Computed values

Calculations on the F adatom on the (100) surface of copper (space group Fm-3m) (unreconstructed, with the step along [011], on the vicinal (9 -1 1) surface with terraces 11.4 Å wide, one F per 7.6 Å of step, with F in the terrace's middle, bonded to 1 Cu of the terrace) with PBEsol (remark: not checked against measurements; on a coarse k-mesh; may be a saddle) yield an energy relative to the most stable mid-terrace site of 0.49 eV.